r2SCAN+U run on VNiLiF₇ [C2], element: Li finished: mean binding energy of the Li = 5.50 eV per atom, mean voltage for removing all the Li = 5.50 V, swelling with the Li, against the emptied crystal = -0.8 %, energy above rivals with all the Li removed = 80 meV per atom, mean voltage of taking out all its Li = 5.50 V
r2SCAN+U run on Cr₃O₄ (chromium(II,III) oxide) [P1̄] finished: atomic volume = 10.8 Å3/atom
DFT-r2SCAN run on Al₂Be₂O₅ [C2/c] finished: formation energy per atom = -3.07 eV/atom
DFT-PBE run on BaBe2As2 [I4/mmm], no spin finished: formation energy per atom = -0.63 eV/atom